RbNaTeBr6 [P312] by DFT-LDA (remark: doubtful: it relaxed to a cell whose proportions differ from the given one's by over 8%) → effective mass of electrons 0.79 m₀
Ba2ZnGe [Fm-3m] by DFT-LDA → theoretical VBM–CBM gap 0.00 eV
Er2SbO2 [I4/mmm], on the lattice of La2SbO2 by SevenNet-l3i5 (machine-learned potential) (remark: without LO-TO splitting) → highest Γ-point phonon frequency 416 cm-1
BaMgPd2 [R-3m] by r2SCAN meta-GGA → theoretical VBM–CBM gap 0.00 eV
K2OsO2BrCl3 [Fmm2] by r²SCAN+D3(BJ)-ATM → formation enthalpy -1.48 eV atom⁻¹
Hf3Au6Zn2Ga [Immm], fixed Hf3Rh6Zn2Ga cell by DFT (PBEsol) (remark: without LO-TO splitting) → highest Γ-point phonon frequency 213 cm-1
MgScNS [P4/mmm] by DFT-LDA → formation enthalpy -1.55 eV atom⁻¹
2H-VTe2 [P63/mmc] by DFT-LDA → magnetic moment per atom 0.21 μB/atom
MnFe2Co3 [P4/mmm], +2.4% biaxial strain in the (110) plane by r²SCAN+rVV10 → average DOS within approximately ±0.2 eV of the Fermi level 0.225 states/eV per atom, spin polarisation of the electronic states near the Fermi level 29.03 %, highest spin moment of any atom 3.427 Bohr magnetons, E_strained − E_unstrained 16.99 meV per atom, mean biaxial stress (tension positive) 9.340 GPa
CrAl [Cmcm] by HSE06 hybrid DFT (remark: doubtful: it relaxed to a cell whose proportions differ from the given one's by over 8%) → theoretical VBM–CBM gap 0.00 eV
Be3Mg2CdSe6 [C2] by DFT-LDA → formation enthalpy -0.85 eV atom⁻¹
Sr2CdAsSb [Cmc21] by PET-OMat-S (machine-learned potential) → bulk modulus B 35 GPa